La4YIn5 in P4/mmm, (110) surface, 5.4 Å film by optB88-vdW (remark: doubtful: it includes the strain energy of another functional's geometry) => surface energy 0.89 J/m2
LiSrP in P63/mmc, (11-20) surface, 8.7 Å film by rVV10 (remark: doubtful: it includes the strain energy of another functional's geometry) => surface energy 0.99 J/m2